SnGe₅N₈ in Pm by PBE (remark: doubtful: it includes the strain energy of another functional's geometry) → energy of mixing from Sn3N4 and Ge3N4 in the P63/m structure 38.11 meV/atom